First-principles data

With r2SCAN, we obtain for an N vacancy with added 2 F near the interface of SiO2 on the polar faces of GaN (1.3 Å into the GaN from interface 1, the Ga face, (0001), of GaN against SiO2) (remark: one site in one model; shallow levels aren't counted) a charge state with minimum formation energy at the GaN VBM of 1 e and a stable charge state for the Fermi level at the GaN conduction band minimum of -1 e.

Calculations on an N dangling bond (backed by three Ga) with added OH near the interface of Si3N4 on the polar faces of GaN (1.0 Å into the GaN from its (000-1) nitrogen-face interface with Si3N4 (interface 2)) with HISS (remark: one site in one model; shallow levels aren't counted; a lower structure may be missing; a nearby site is lower; a lower state of another sort isn't counted; its depth differs with its charge) yield a charge state with minimum formation energy at the GaN VBM of 1 e and a stable charge state for the Fermi level at the GaN conduction band minimum of 0.00 e.

Calculations on an O vacancy with added N near the interface of Al2SiO5 on GaN(0001) (0.8 Å into the amorphous Al2SiO5 from interface 1, the Ga face, (0001), of GaN against Al2SiO5) with HSE06 (remark: one site in one model; shallow levels aren't counted) yield a charge state with minimum formation energy at the GaN VBM of 2 e and a stable charge state for the Fermi level at the GaN conduction band minimum of -1 e.

Calculations on near-interfacial nitrogen vacancy in the HfO2/GaN(0001) system (d = 1.5 Å from interface 1 into GaN, (0001) Ga-face of GaN abutting HfO2, NN: 4 Ga) with HISS (remark: one site in one model; shallow levels aren't counted; the defect moves or rebonds away from this site; includes a wider rearrangement of the stack) yield a charge state with minimum formation energy at the GaN VBM of 3 e and a stable charge state for the Fermi level at the GaN conduction band minimum of 1 e.

With HISS, we obtain for O on N's site with added H near the interface of pseudomorphic Al0.25Ga0.75N on GaN(0001) (3.4 Å into the Al0.25Ga0.75N from interface 1, the Ga face, (0001), of GaN against Al0.25Ga0.75N) (remark: one site in one model; shallow levels aren't counted; its depth differs with its charge) a charge state with minimum formation energy at the GaN VBM of 2 e and a stable charge state for the Fermi level at the GaN conduction band minimum of 0.00 e.